1. a-SiO<sub>2</sub> with a surface OH coverage of 4.1 per nm², reaction O-H* + ZrCl4 → O-ZrCl3* + HCl at a full inhibitor layer of (dimethylamino)trimethylsilane (bound by SiMe3(NMe2) + H* → SiC3H9* + C2H7N; 2.8 per nm²), less one molecule per cell,, A = 1.45 nm², P = 10 Pa: transition-state theory on rev-vdW-DF2//r²SCAN+rVV10 (remark: not checked against measurements; one patch of a glass that a learned potential made; the slab has a lower form; with estimated vibrations) Arrhenius activation energy of the reaction from the adsorbed state (250 °C) 0.59 eV, log10 of the rate constant of the reaction from the adsorbed state in s⁻¹ (250 °C) 7.4, log10 of the reverse rate constant in s⁻¹ (250 °C) 11.0, Arrhenius activation energy of desorption of the gaseous product (250 °C) 0.33 eV, log10 of the rate constant of desorption of the gaseous product in s⁻¹ (250 °C) 12.4, log10 of the reaction probability per collision (250 °C) -3.0